DFT results

We ran transition-state theory on optB88-vdW//r2SCAN+rVV10 (no better than guessing on published processes) on the initial uptake of MoCl5 after the inhibitor aniline (100 Pa; a layer with a one-molecule gap in each cell wherever it stays) on bare Mo(110) versus bare amorphous HfO2 (at 10 Pa precursor) (remark: r2SCAN+rVV10 missed its lab check on sticking probabilities; first steps on ideal surfaces, not a film's selectivity; one patch of a glass that a learned potential made; this approach missed its lab check on selectivity; uptake on Mo(110) may be too high; uptake on bare HfO2 may be too high) and found that its log10 of the uptake rate on Mo(110) over that on bare HfO2 (400 °C) is 0.0 and its log10 of the uptake rate on Mo(110) over that on bare HfO2 (550 °C) is 0.0.